[rev-vdW-DF2 on r2SCAN+rVV10 geometries] densified vitreous SiO2, reaction Si-O + HF → Si-F + H-O of one molecule with one Si-O bond, attack at the Si of one SiO4 unit, 1.64 Å bond picked for low final-state energy, leaving O shared by 2 Si with a bridging angle of 123° (remark: barely checked against measurements; the glass is a bond-switching model; probably about 0.2 eV too low, to judge by coupled cluster on molecules; a higher saddle may lie on the way): energy of the transition state with respect to the separated reactants (free molecule and glass) = 0.64 eV, activation energy Ea from the lowest-energy pre-reaction state at the bond = 0.45 eV